Calculated properties

We ran TPSS on a freestanding sheet of In4Se3S (space group Cm) (1L) (remark: doubtful) and found that its ionization potential is 6.1 eV. When the (11-20) face of α-germanium telluride (12.7 Å thick film) is calculated with r2SCAN, the electron affinity is 4.1 eV. Experiment gives GeTe (R3m) an electron affinity of 4.2 eV (2e+20 carriers per cm³, from Al-Al2O3-GeTe junction, tunnelling).